When an oxygen–vacancy defect pair (O_N–V_N) in w-AlN (charge -1, spin 1/2, about Cs symmetry, nucleus: Al with 3 N at 1.91 to 1.95 Å, 2.65 Å from the atom with the most spin, mean of 2 alike) is calculated with DD-PBE0 on HSE06 geometries, the e²qQ/h of ²⁷Al is 5.66 MHz and the spin density integrated over the atom's Voronoi cell is 0.196 electrons. We ran HSE06 on C on Al's site next to a vacancy of Al in α-Al2O3 in R-3c (charge 0, spin 1, about C1 symmetry, nucleus: Al with 6 O at 1.84 to 1.98 Å, 1.87 Å from the atom with the most spin) (remark: the ground state is unsure) and found that its e²qQ/h of ²⁷Al is -2.83 MHz, its asymmetry of the EFG tensor is 0.46, its spin density integrated over the atom's Voronoi cell is -0.008 electrons, its PAW-sphere s spin population of the atom is -0.003 electrons, its net p-electron spin within the atom's projector augmented-wave sphere is -0.005 electrons and its d contribution to the site's PAW-sphere spin magnetisation is -0.001 electrons.